the reaction Si3H8* → SiH3SiH2* + SiH3* on Si-terminated tetragonal MoSi2(112) precovered with 16.9 Si per nm², 1.24 nm² cell by rev-vdW-DF2 (remark: the layer has a lower arrangement that the search missed; the surface itself rearranges; counts from the reactant's rearranged layer) → r‡(Si–Si), breaking bond 2.66 Å, imaginary frequency of the transition state (magnitude, rigid slab) 207 1/cm, transition-state net Bader charge of the adsorbate 0.01 e, ZPE(TS) − ZPE(reactant state) -0.05 eV
reaction Si2* → 2 Si* on Si-terminated IrSi(011) (axes b < a < c) by rev-vdW-DF2 → r‡(Si–Si), breaking bond 2.98 Å, imaginary frequency of the transition state (magnitude, rigid slab) 98 1/cm, transition-state net Bader charge of the adsorbate 1.31 e, ZPE(TS) − ZPE(reactant state) -0.02 eV
reaction Si3H8* → SiH3SiH2* + SiH3* on Si-terminated C54-TiSi2(111) precovered with 8.8 Si per nm², supercell area of 1.36 nm² by rev-vdW-DF2 → r‡(Si–Si), breaking bond 2.59 Å, imaginary frequency of the transition state (magnitude, rigid slab) 151 1/cm, transition-state net Bader charge of the adsorbate 0.16 e, ZPE(TS) − ZPE(reactant state) -0.04 eV
Si$_2$(a) → 2 Si(a) over Mo(110) by rev-vdW-DF2 (remark: the saddle is mainly another motion than the bond's breaking) → r‡(Si–Si), breaking bond 2.48 Å, imaginary frequency of the transition state (magnitude, rigid slab) 96 1/cm, transition-state net Bader charge of the adsorbate -0.46 e, ZPE(TS) − ZPE(reactant state) -0.02 eV
dissociation of adsorbed SiCl$_2$SiCl$_3$ into adsorbed SiCl$_3$ and SiCl$_2$ on the Si-terminated CoSi$_2$(111) surface by rev-vdW-DF2 → r‡(Si–Si), breaking bond 2.83 Å, imaginary frequency of the transition state (magnitude, rigid slab) 65 1/cm, transition-state net Bader charge of the adsorbate -0.21 e, ZPE(TS) − ZPE(reactant state) -0.02 eV
dissociation of adsorbed Si$_2$Cl$_6$ into 2 adsorbed SiCl$_3$ on Si-terminated TiSi(210) (b < c < a setting) by rev-vdW-DF2 (remark: DFT didn't follow the whole path) → r‡(Si–Si), breaking bond 2.74 Å, imaginary frequency of the transition state (magnitude, rigid slab) 68 1/cm, transition-state net Bader charge of the adsorbate -1.00 e, ZPE(TS) − ZPE(reactant state) -0.05 eV